Calculated properties

We ran scalar-relativistic r²SCAN on an isolated neutral Sr–Rh atom pair (lowest electronic state found, classical scattering by the repulsive part of the potential, Sr striking Rh at rest, by laboratory energy) (remark: not checked against measurements) and found that its cross-section for nuclear stopping at an energy of 185 eV is 416 eV Å², its cross-section for nuclear stopping at an energy of 555 eV is 829 eV Å², its cross-section for nuclear stopping at an energy of 1851 eV is 1580 eV Å² and its cross-section for nuclear stopping at an energy of 5554 eV is 2480 eV Å². When the reaction Mo(cht)(CO)3 → Mo(cht)(CO)2* + CO* (Mo(cht)(CO)3 = tricarbonyl(cycloheptatriene)molybdenum) on Ru (0001), bare (1.01 nm² cell, gas at 10 Pa) is calculated with transition-state theory on optB88-vdW//r²SCAN+rVV10 (remark: r2SCAN+rVV10 missed its lab check on sticking probabilities; a higher saddle may lie on the way; a lower path may exist; the adsorbed molecule has a nearly broken bond), the log10 of the forward rate constant from the adsorbed state (s⁻¹) at 250 °C is 6.8. When Ir_3 on H-terminated α-cristobalite SiO2(101) (Si-H density 4.9 nm⁻²) (lowest form found, including any reaction with the surface) is calculated with DFT (PBEsol) (remark: the same calculation in r2SCAN+rVV10 missed its lab check; may include a change of the surface itself; it reacts with the surface, and a lower structure may well be missing), the energy gain per atom on clustering of isolated adatoms (positive if clustering is favourable) is 1.76 eV. When polar orthorhombic (Pca21) ZrO2 with La on 12.5% of the cation sites and Ta on 12.5% of the cation sites (stress-free, one quasi-random Zr24La4Ta4O64 cell, lowest unconstrained path found for polarization reversal in 32 formula units) is calculated with r²SCAN+rVV10 (remark: not checked against measurements; the polar phase is strongly distorted), the ferroelectric switching barrier is 1.2 meV per formula unit. We ran DFT (PBEsol) on cobalt replacing tungsten at the 71-degree mixed (1/2)⟨111⟩ dislocation in W (Im-3m, #229) (Burgers vector 1/2⟨111⟩, line along ⟨111⟩, glide plane (110), one defect per 8.2 Å of line) and found that its nearest-neighbor distance of Co in the bulk is 2.72 angstrom, its Löwdin atomic charge on Co (bulk) is 0.51 e and its Hirshfeld magnetic moment of Co in the bulk is 1.48 Bohr magnetons. We ran RPBE ΔSCF on r²SCAN+rVV10 geometries on a C atom (in C2H6In; bonded to 3 H and In; one of 2 alike) of the adsorbed product of the step InMe3 → InMe2* + Me* on bare Ir(111) (coverage 0.98 per nm²) (remark: not checked against measurements; the product may have lower forms) and found that its C 1s CLS (ref.: C bonded to 3 H and In in InMe3 gas, WF of adsorbate-free surface added) is -1.26 eV. When an O atom (bonded to 3 In and 1 Zn; 3.28 Å from the defect) at an O vacancy holding one H (charge +1; as H on metal; the missing O was bonded to 2 In, 1 Ga and 1 Zn; nearest metals In at 2.1 Å, Ga at 2.1 Å, In at 2.2 Å, Zn at 2.4 Å and Zn at 3.4 Å) in amorphous In-Ga-Zn-O (In:Ga:Zn = 4:1:1) is calculated with r2SCAN meta-GGA (remark: such values missed their lab check; a learned potential made the glass), the C_Q (e²qQ/h) of ¹⁷O is 2.07 MHz and the η (EFG) is 0.31. We ran B3LYP-D4/C-PCM on the aqueous oxidation of the Si-Si bond of SiH2(OH)-SiH3 (a cluster model of silicon) by H2O2 (3 further explicit waters, etchant at 1 mol/L, multistep oxidation) (remark: this method missed its lab check) and found that its ΔG at 25 °C from the lower to the upper of the two points defining the ωB97M-V barrier is 79.0 kJ mol⁻¹.